Calculated properties

| crystal | space group | case | theory | remark | result |
|---|---|---|---|---|---|
| amorphous In-Ga-Zn-O (In:Ga:Zn = 2:1:3) | - | Zn atom (bonded to 4 O; 3.87 Å from the defect) at an O vacancy (charge 0; the missing O was bonded to 2 In and 2 Zn; nearest metals Zn at 1.4 Å, In at 1.8 Å, Zn at 1.9 Å, In at 2.5 Å and In at 3.5 Å) | LAK on r2SCAN geometries | such values missed their lab check; a learned potential made the glass | nuclear quadrupole coupling constant C_Q of ⁶⁷Zn 25.0 MHz |
| MFM capacitor at V = 0 (film: Pca21 Hf0.5Zr0.5O2 (001), both electrodes: TiN (111) with Ti termination) | - | 8 cation planes thick, ordered alloy, rock-salt TiN strained to fit the film, abrupt single-domain model, polarization counted from cubic fluorite, with 1/2 F added for each outermost cation at its top interface, at the top electrode | LDA on r2SCAN+rVV10 geometries | the same calculation in r2SCAN+rVV10 missed its lab check; sensitive to spin; includes any change in the interface's bonding | ΔφBn on switching P from pointing toward the electrode to pointing away from it -0.10 eV |
| metathesis reaction NbI5 + SiCl4 → NbClI4 + SiCl3I in the gas phase | - | - | PBE0-D3(BJ)//ωB97X-D3(BJ) | not checked against measurements | ΔrH(298 K) 11.2 kJ/mol |
| bare (111)-oriented copper surface | - | C atom (bonded to 2 C and Co, and to Cu of the surface) of intact adsorbed dicobalt hexacarbonyl tert-butylacetylene, coverage 0.67 × 10¹⁴ cm⁻² | r2SCAN ΔSCF on r2SCAN+rVV10 geometries | its lab check passed, but had no case like this; partly dissociated, with a bond stretched by over 18% | C 1s binding energy (referenced to the Fermi level, calibrated to one measured line) 283.26 eV |
| aqueous cleavage of the Si-O bond of Si(OH)3-OGe(OH)3 (a cluster model of SiGe's oxide) by HF with HCl | - | associative mechanism, 3 additional explicit waters, preformed etchant complex at 1 mol/L | ωB97M-V/SMD//B3LYP-D4 | this method missed its lab check; the change with temperature is unreliable | ΔG‡ at 80 °C (maximum rise in G from the reactants or any prior minimum) 64.8 kJ/mol; log10(k_Eyring/s⁻¹) per bond at 80 °C with 1 mol/L pre-associated etchant 3.3 |
| 4H-SiC | P6_3mc | Be_Si center, 4H polytype, charge -1, spin 1/2, on the hexagonal site of Si, about Cs symmetry, nucleus: C with 1 Be at 1.83 Å and 3 Si at 1.85 to 1.86 Å, 3.21 Å from the atom with the most spin, mean of 2 alike | r2SCAN on HSE06 geometries | in a test radical the isotropic part was over 25% off the all-electron value | isotropic ¹³C hyperfine coupling constant 13.4 MHz; b(¹³C) (where A∥ = a + 2b) 5.18 MHz |
| Ru | P6_3/mmc | Ti-P complex formed by replacing two Ru atoms with one Ti and one P, supercell of 96 sites, pair distance 3.75 Å, ideal sites 3.79 Å apart, 4 shared host neighbours | r²SCAN | this method missed its lab check on indium's pairs in Cu and Ag; the interaction reaches far, so further shells and periodic images may matter | binding energy of the complex (positive if association is favoured) -0.030 eV |
| InSb (F-43m) with C replacing 3.12% of the Sb atoms (4.5×10²⁰ cm⁻³) | - | periodically repeated neutral impurity, at the pure host's r2SCAN+rVV10 lattice constants, SOC not included | TASK on r2SCAN geometries | the same calculation in HSE06 missed its lab check | calculated hole-induced band gap change in the pristine host (jellium model, equal carrier density) 0.004 eV; absorption-edge blueshift for the pristine host with as many holes and a uniform compensating background 0.410 eV; hole optical mass in the jellium-doped pure host at equal carrier density 0.364 m0; ħω_p (unscreened, undoped host with jellium background, equal hole density) 1.31 eV |
| Al1 As1 | - | Be_Al-H_i complex, ground-state configuration in each charge state | HSE | not checked against measurements | ΔE^f (q = 0, hydrostatic, ΔV/V0 = -1.5%) -7 meV; ΔE^f (q = 0, hydrostatic, ΔV/V0 = +1.5%) 4 meV; change in defect formation energy at -2% biaxial strain in the (001) plane, most favorable orientation, charge state 0 -22 meV; change in defect formation energy at +2% biaxial strain in the (001) plane, most favorable orientation, charge state 0 -2 meV; E_form(ε = -1%) − E_form(ε = 0), uniaxial σ ∥ [110], q = 0, lowest-energy orientation -16 meV; E_form(ε = +1%) − E_form(ε = 0), uniaxial σ ∥ [110], q = 0, lowest-energy orientation -14 meV |
| bare (111)-oriented aluminum surface | - | surface Al atom (bonded to 8 Al, and to Co of the adsorbate; 0.1 Å below the adsorbate-free surface's top heavy atom; one of 2 alike) beside the adsorbed product of the step Co(C5H5)(CO)* → Co(C5H5)* + CO* (earlier: CoCp(CO)2 dissociates at its bond to CO), coverage 0.91 × 10¹⁴ cm⁻² | PBEsol ΔSCF on r2SCAN+rVV10 geometries | its lab check passed, but had no case like this; the product may have lower forms | Al 2p3/2 binding energy (referenced to the Fermi level, calibrated to one measured line) 72.37 eV; ΔBE(Al 2p3/2) vs. the substrate peak -0.28 eV |
| gaseous Ge(dmae)2 | - | name: bis(2-dimethylaminoethoxo)germanium | r2SCAN-D4//ωB97X-D3(BJ) | not checked against measurements | IE_v 6.82 eV; IE_ad 6.27 eV |
| gaseous BMe2(NH3) | - | name: amminedimethylboron | binary-encounter-Bethe (BEB) theory on G0W0 levels//ωB97X-D3(BJ) | not checked against measurements | total electron-impact ionization cross section at 50 eV 13.0 Å²; total electron-impact ionization cross section at 70 eV 13.3 Å²; total electron-impact ionization cross section at 100 eV 12.7 Å²; total electron-impact ionization cross section at 200 eV 9.72 Å²; total electron-impact ionization cross section at 500 eV 5.57 Å²; total electron-impact ionization cross section at 1000 eV 3.35 Å² |
| dissociation of adsorbed SiH2I2 into adsorbed SiHI2 and H on Ni/Si-terminated NiSi(111) with 7.8 preadsorbed Ni atoms per nm² | - | surface cell area 1.16 nm² | harmonic transition-state theory on rev-vdW-DF2 | this method missed its lab check on clean surfaces' barriers; the path may rise further; only an estimate, as no saddle converged; further bonds break past the saddle | reactive sticking coefficient at 300 °C (log10) 0.0 |
| gaseous SeMe(NCO) | - | name: (isocyanato)(methyl)selenium | binary-encounter-Bethe (BEB) theory on G0W0 levels//ωB97X-D3(BJ) | not checked against measurements | total electron-impact ionization cross section at 70 eV 11.8 Å²; total electron-impact ionization cross section at 100 eV 11.6 Å²; total electron-impact ionization cross section at 200 eV 9.28 Å²; total electron-impact ionization cross section at 500 eV 5.48 Å²; total electron-impact ionization cross section at 1000 eV 3.33 Å² |
| Si adatom on a MnP-type PdSi(001) surface whose outermost layer is silicon | - | unreconstructed surface, lowest-energy termination | r²SCAN | not checked against measurements; its lowest form is Si vacancy plus 2 × Si adatom; a lower path may exist; a lower form of the defect may exist; may depend on the cell's size; this ideal face wouldn't be stable in equilibrium; an unusually large prefactor, for which the harmonic approximation is untested | hTST prefactor for jumps across [010] 11000 THz |
| bare C54-TiSi2(001) | - | C atom (in C2H6N; bonded to 3 H and N; one of 2 alike) of reacted ZrCp(NMe2)3 (split into C9H17N2Zr (on Si and Ti) and C2H6N (on Ti)), coverage 0.64 per nm² | RPBE ΔSCF on r2SCAN+rVV10 geometries | its lab check passed, but had no case like this; the thin slab distorts; the surface is metastable, as it has a lower form; other products may be lower | C 1s binding energy (referenced to the Fermi level, calibrated to one measured line) 285.35 eV |
| ZrSi2 | Cmcm | W migration by the vacancy mechanism, on Zr's site, paired with a vacancy of Zr, axes c < a < b, rich limits set by the pure elements or spontaneous vacancies, ignoring other compounds | optB86b-vdW on r2SCAN geometries | the same calculation in r2SCAN missed its lab check; an upper bound; diffusion in real samples may be far faster | activation energy of diffusion with equilibrium vacancies, Zr-rich 7.78 eV; activation energy of diffusion with equilibrium vacancies, Si-rich 5.77 eV |
| amorphous In-Ga-Zn oxide (In:Ga:Zn = 1:1:4) | - | Ga atom (bonded to 4 O; 3.00 Å from the defect) at interstitial H (charge -1; as H on metal; nearest metals Zn at 1.6 Å, Ga at 2.2 Å, Ga at 2.6 Å, Ga at 3.0 Å and Zn at 3.1 Å) | HSE06 on r2SCAN geometries | such values missed their lab check; a learned potential made the glass; usually not the lowest form at this charge; includes a lasting rearrangement of the glass | C_Q(⁷¹Ga) -22.1 MHz |
| α-cristobalite SiO2(101) with 4.9 single silanols per nm² | - | Al atom (in CH4Al; bonded to H and C, and to 2 O of the surface) of the adsorbed product of the step O-AlMe(OiPr)* → O-AlHMe* + Me2C=O (earlier: AlMe2(OiPr) monomer binds at O-H and loses Me as CH4), coverage 0.61 per nm² | r2SCAN on r2SCAN+rVV10 geometries | the product may have lower forms | initial-state Bader charge of Al (no core hole) 2.36 e; Al Bader charge (core-hole state, incl. hole charge) 2.55 e; Bader electrons gained by the adsorbate upon core-hole creation (overestimates the charge transfer) 0.26 |
| N vacancy near the h-BN/monolayer WSe2 interface | - | 5.1 Å into the h-BN from interface 1, at a site bonded to 3 B | HSE06+D3(BJ) | one site in one model | net magnetic moment (spin only) in charge state +1 0.00 μ_B; d(B–B), shortest across the vacancy in the +1 charge state 2.47 angstrom |
| V_Al near the interfaces of SiO2 on polar-terminated Al0.25Ga0.75N | - | 1.4 Å into the Al0.25Ga0.75N from interface 2 (N-face (000-1) Al0.25Ga0.75N against SiO2), site bonded to 4 N | HSE | one site in one model; this method missed its lab check | ET,vert(-1→-2) − EV(Al0.25Ga0.75N) 3.04 eV; lattice relaxation energy following the vertical -1 → -2 transition 0.93 eV; ET,vert(-2→-1) − EV(Al0.25Ga0.75N) 1.35 eV; lattice relaxation energy following the vertical -2 → -1 transition 0.76 eV; offset ΔQ of the potential energy minima in the configuration coordinate diagram, -1/-2 3.4 amu^½ Å |
| amorphous In-Ga-Zn oxide (In:Ga:Zn = 1:2:1) | - | O atom (bonded to 3 Ga and 1 Zn; 3.17 Å from the defect) at an O vacancy (charge +2; the missing O was bonded to 1 In and 2 Ga; nearest metals In at 2.4 Å, Ga at 2.4 Å, Zn at 2.7 Å, Zn at 2.8 Å and Zn at 3.0 Å) | r²SCAN | such values missed their lab check; a learned potential made the glass; the sign means little, as η is near 1 | ¹⁷O QCC (C_Q) -1.61 MHz; ηQ 0.96 |
| clean (-111)-oriented monoclinic ZrO2 surface | - | surface Zr atom (bonded to 6 O, and to Se of the adsorbate; 0.8 Å below the adsorbate-free surface's top heavy atom; one of 2 alike) beside reacted H2Se (split into HSe (on Zr) and H (on O)), coverage 0.75 × 10¹⁴ cm⁻² | r2SCAN ΔSCF on r2SCAN+rVV10 geometries | its lab check passed, but had no case like this; its calibration, in a metal, may not carry over; other products may be lower; less sure for a transition metal in a compound | binding energy Eb of the zirconium 3d5/2 level with respect to the vacuum level of the surface without adsorbates (calibrated to one measured line) 186.49 eV |
| the reaction RuF5* → RuF4* + F* on Al-terminated RuAl(100) precovered with 11.2 F per nm² | - | 1.07 nm² cell | harmonic transition-state theory on rev-vdW-DF2 | this method missed its lab check on clean surfaces' barriers; the surface itself rearranges; the layer rearranges into a higher form than its reference, and a lower one may exist; any barrier to entering the layer is left out | log10(reaction probability per collision from the gas) at 300 °C, site blocking by the layer ignored 0.0 |
| reactant complex of the gas-phase ligand exchange SiH(N(CH3)2)3 + Zn(C2H5)2 → SiH(CH2CH3)(N(CH3)2)2 + Zn(N(CH3)2)(C2H5) | - | total electron spin 0 | ωB97X-D3(BJ) | - | Zn-N bond distance (bond that forms during the reaction) 2.44 angstrom; Zn–N Mayer BO (bond made in the reaction) 0.12 |
| O vacancy with added NH near the interface of nitrided SiO2 on the polar faces of 4H-SiC | - | depth 0.9 Å in the nitrided amorphous SiO2 from interface 1 with the Si-face (0001) 4H-SiC | HSE | one site in one model; the passivant doesn't stay bonded at the defect; its rebonding leaves an atom further out short of a bond; this method missed its lab check | isotropic Si-29 hyperfine coupling constant of the atom with the largest spin density, charge state +1 -519.8 MHz |
| bare W(110) | - | ordered monolayer of the carboxylic acid C13H23F3O2 (R-COOH → RCOO* + ½ H2, R = 12,12,12-trifluorododecyl), 3.54 molecules per nm², 1 per cell | rev-vdW-DF2 | not checked against measurements; a carboxylate has bent over, and binds through its carbon too | reaction energy per molecule relative to the uncoated surface and gas-phase molecules (negative = favorable) -3.29 eV; reaction energy per unit area relative to the uncoated surface and gas-phase molecules (negative = favorable) -11.6 eV/nm² |
| cubic diamond (C) | - | As_C-C_i complex, charge 0, spin 1/2, about Cs symmetry, nucleus: C with 3 C at 1.33 to 1.45 Å and 1 As at 2.01 Å, part of the defect, 1.33 Å from the atom with the most spin | r2SCAN on HSE06 geometries | its atoms moved far from the named sites | spin-up minus spin-down electron count in the atom's Voronoi cell -0.004 electrons |
| As1 Ga1 | - | Be_Ga-H_i complex, in the q = 0 charge state | r²SCAN | such values missed their lab check, which had only other elements; one k-point can split like atoms by about 0.3 eV | Ga 2p ΔBE (initial state, defective minus perfect crystal, 3-atom average at 3.8 Å from the defect center) 0.05 eV; Ga 2p ΔBE (initial state, defective minus perfect crystal, 4-atom average at 4.0 Å from the defect center) 0.01 eV; Ga 2p ΔBE (initial state, defective minus perfect crystal, 3-atom average at 4.3 Å from the defect center) -0.06 eV |
| a shorted capacitor of polar (Pca21) Hf0.5Zr0.5O2 (001) between W(110) electrodes | - | 8 cation planes thick, ordered alloy, bcc W strained to fit the film, abrupt single-domain model, polarization counted from cubic fluorite, polarized from bottom to top, with one added H atom between cation planes 1 and 2 from the bottom, one per 79 Å², neutral cell | LDA on r2SCAN+rVV10 geometries | not checked against measurements | E_f of the added H vs. H2 at 0 K (uncorrected) 0.57 eV |
| m-HfO2(001)/a-SiO2 heterostructure | - | Hf atom (bonded to 6 O at 2.00 to 2.25 Å; 2.3 Å from the defect's centre; 4.0 Å into the monoclinic HfO2 from the interface) at an O vacancy (charge +2; 5.9 Å into the monoclinic HfO2 from the interface) in a stack | PBEsol ΔSCF on HSE06 geometries | atoms' shifts narrowly missed their lab check; one small model of the interface; the frozen core made Hf's shifts 21% too large in test molecules | Hf 4f binding energy shift with respect to the same atom without the defect 0.48 eV; Hf 4f initial-state shift referenced to the same atom without the defect 0.47 eV; Hf 4f chemical shift due to final-state effects, relative to the same atom in the defect-free system 0.01 eV |
| amorphous In-Ga oxide (In:Ga = 3:1) | - | In atom (bonded to 5 O; 3.83 Å from the defect) at an O vacancy (charge +2; the missing O was bonded to 3 In and 1 Ga; nearest metals Ga at 2.0 Å, In at 2.3 Å, In at 2.7 Å, In at 2.8 Å and In at 3.1 Å) | HSE06 on r2SCAN geometries | such values missed their lab check, which had only other elements; a learned potential made the glass | quadrupole coupling constant C_Q of ¹¹⁵In -284 MHz |